r2SCAN run on tetragonal InTi8 (space group I4/mmm), (0 0 1) surface plane, 3.9 Å film finished: mean nearest-neighbor separation = 2.697 Å, slab thickness between the outermost nuclei = 2.563 Å, minimum atomic pair distance r_min = 2.634 Å
r2SCAN run on orthorhombic ZnTi2O (space group Cmcm), (1 1 0) surface plane, 8.7 Å film finished: mean nearest-neighbor separation = 2.135 Å, slab thickness between the outermost nuclei = 7.596 Å, minimum atomic pair distance r_min = 1.984 Å
PBEsol run on trigonal HgSbP (space group P3m1), (11-20) surface plane, 7.7 Å film finished: mean nearest-neighbor separation = 2.586 Å, slab thickness between the outermost nuclei = 6.287 Å, minimum atomic pair distance r_min = 2.500 Å
r2SCAN run on monoclinic Hg2Rb4O (space group C2/m), (1 1 0) surface plane, 4.1 Å film finished: mean nearest-neighbor separation = 2.697 Å, slab thickness between the outermost nuclei = 2.586 Å, minimum atomic pair distance r_min = 2.589 Å
PBEsol run on tetragonal Al3CuNd (space group I4mm), (1 0 0) surface plane, 6.3 Å film finished: mean nearest-neighbor separation = 2.559 Å, slab thickness between the outermost nuclei = 4.429 Å, minimum atomic pair distance r_min = 2.314 Å
PBEsol run on AuSn (space group Pnma), (001) surface, 5.6 Å film finished: mean nearest-neighbor separation = 2.801 Å, slab thickness between the outermost nuclei = 2.884 Å, minimum atomic pair distance r_min = 2.801 Å
r2SCAN run on tetragonal CuTiZr2 (space group P4/mmm), (1 1 0) surface plane, 6.5 Å film finished: mean nearest-neighbor separation = 2.792 Å, slab thickness between the outermost nuclei = 4.418 Å, minimum atomic pair distance r_min = 2.694 Å
r2SCAN run on michenerite (BiPdTe), (0 0 1) surface plane, 10.0 Å film finished: mean nearest-neighbor separation = 2.716 Å, slab thickness between the outermost nuclei = 8.231 Å, minimum atomic pair distance r_min = 2.681 Å
r2SCAN run on tetragonal Al3Ag (space group P4/nmm), (1 0 1) surface plane, 11.3 Å film finished: mean nearest-neighbor separation = 2.767 Å, slab thickness between the outermost nuclei = 10.66 Å, minimum atomic pair distance r_min = 2.726 Å
r2SCAN run on Sc2SbSe (space group Pnma), (100) surface, 10.2 Å film finished: mean nearest-neighbor separation = 2.674 Å, slab thickness between the outermost nuclei = 9.248 Å, minimum atomic pair distance r_min = 2.516 Å
PBEsol run on orthorhombic NbTaN2 (space group Imm2), (1 0 0) surface plane, 5.8 Å film finished: mean nearest-neighbor separation = 2.066 Å, slab thickness between the outermost nuclei = 4.140 Å, minimum atomic pair distance r_min = 1.989 Å
r2SCAN run on cubic SnOsNbLi (space group F-43m), (1 1 0) surface plane, 6.7 Å film finished: mean nearest-neighbor separation = 2.657 Å, slab thickness between the outermost nuclei = 6.269 Å, minimum atomic pair distance r_min = 2.607 Å